Calculated properties

When Ba3Au2Sn3 (Cmcm) is calculated with GGA-PBEsol, the mass per unit volume is 8.00 g/cm³, the formation energy with respect to competing phases is 47 meV/atom and the electronic DOS g(E_F) is 0.73 per eV per atom.

When ScTeSe (Cmcm) is calculated with r²SCAN+rVV10, the G-modulus is 19 GPa and the Young's modulus E is 50 GPa.

We ran r²SCAN on Fe6CoGe (P4/mmm) and found that its hyperbolic bandwidth is 0.00 eV, its chroma √(a*² + b*²) is 3, its color coordinate L* is 79, its a* is 0.00, its b* component in CIE L*a*b* color space is 3 and its smallest principal plasma frequency ħω_p is 5.26 eV.

When a (110)-oriented surface of CaTi2O4 (Cmcm) is calculated with r²SCAN, the vacuum work function is 2.22 eV.

We ran Boltzmann equation in r²SCAN on Sc4GeTe4 (C2/m) (remark: without scattering by electrons) and found that its κ_ph anisotropy ratio (max/min, 300 K, r2SCAN-BTE) is 1.65, its lowest principal lattice thermal conductivity at 300 K from the phonon Boltzmann equation with r2SCAN force constants is 3.78 W/(m·K) and its κ_l,avg at T = 300 K (r²SCAN) is 4.6 W/(m·K).

When a (510)-oriented surface of PrPd2Sn4 (Cmcm) is calculated with r²SCAN+rVV10, the vacuum work function is 4.18 eV.

We ran r²SCAN+rVV10 on a (120)-oriented surface of ordered Mg0.5Zn0.5S (Pna2_1) and found that its γ_surf is 0.67 J/m2.

When Lu6Zn23 (Fm-3m) is calculated with r²SCAN, the median-to-maximum ratio of the plasma frequencies along the three principal axes is 1, the flat-surface solar absorptance is 36 %, the T_vis (daylight, 200 nm thick film) is 0.00 %, the plasmonic FOM (−Re ε/Im ε) at 555 nm is 0.24, the reflectance at 555 nm is 62 % and the difference in %R between polarizations (λ = 555 nm) is 0 points.

We ran r²SCAN0, of the electrons alone, at long wavelengths on Hf2TiO6 (P21/c) and found that its refractive index is 2.116 and its birefringence δ is 0.102.

When a (111)-oriented surface of Au2AsP2 (C2/m) is calculated with r²SCAN, the vacuum work function is 5.19 eV.

We ran r²SCAN+rVV10 on Na2ZnSiO4 (Pc) and found that its largest longitudinal-mode acousto-optic figure of merit is 0.28 10⁻¹⁵ s³/kg, its highest value of the Brillouin figure n⁷p²/(ρv) is 16.4 10⁻⁹ m² s/kg, its mean refractive index change per unit pressure is 1.20 10⁻³ per GPa and its highest photoelastic stress coefficient is 5.50 per TPa.

When Tc2Si (I4/mmm) is calculated with anisotropic Eliashberg theory in PBEsol, the superconducting critical temperature T_c (anisotropic Migdal–Eliashberg) is 1.1 K.

When GeAsSe (Pnna) is calculated with r²SCAN, of the electrons alone, at long wavelengths, the birefringence δ is 0.398 and the refractive index is 2.951.

When the (130) surface of Nb7Mo2 (Immm) is calculated with r²SCAN, the vacuum work function is 3.77 eV.

We ran r²SCAN+rVV10 on Li2HgSiTe4 (I-42m) and found that its mass per unit volume is 5.22 g/cm³, its formation energy with respect to competing phases is 12 meV/atom and its E_coh is 2.87 eV/atom.

We ran r²SCAN on Mn2ZnC (P6_3/mmc) and found that its K_0 is 141 GPa.

When half-Heusler ThNiSn is calculated with r²SCAN+rVV10, the formation enthalpy is -0.73 eV/atom.

When a (110)-oriented surface of Sc4Zn (I4/mmm) is calculated with GGA-PBEsol, the vacuum work function is 3.19 eV.

When Co2Al3 (P-3m1) is calculated with G₀W₀@r²SCAN, the inelastic lifetime τ of 2 eV electrons in the G0W0 approximation is 4.0 fs, the λ_IMFP of electrons at an energy of 2 eV (G0W0) is 3.03 nm, the λ_IMFP of electrons at an energy of 5 eV (G0W0) is 2.0 nm, the τ_h at 2 eV (G₀W₀) is 1.8 fs and the G0W0 hole inelastic mean free path at 2 eV is 0.3 nm.

When hexagonal MnNiGa is calculated with r²SCAN+DMFT at 600 K with a fixed double counting, the relative change in ρ at one-tenth of the assumed scattering rate is 8 %, the thermoelectric power factor S²σ of the paramagnetic phase at 600 K from DMFT is 3.4 μW/(cm K²) and the κ_e(600 K) from paramagnetic DMFT is 10.1 W/(m·K).

We ran r²SCAN on MgZn2Se3 (Cmc2_1) and found that its mean atomic volume is 23.9 A^3/atom.

We ran r²SCAN+U on Na6Cu9(PO4)8 (P-1) and found that its highest Γ-point phonon frequency without LO–TO splitting is 1137 1/cm, its fraction of the total IR intensity in the strongest line is 12 %, its band strength A of the most intense infrared absorption is 4057 km/mol per formula unit, its total integrated infrared absorption intensity per unit volume is 53.60 km/mol per Å³ and its position of the strongest IR band is 1026 1/cm.

When the (001) surface of Hg3ZnTe4 (I-42m) is calculated with r²SCAN, the VBM depth below vacuum is 5.27 eV.

We ran r²SCAN on the (001) surface of Hf3Os (I-42m) and found that its γ_surf is 1.95 J/m2.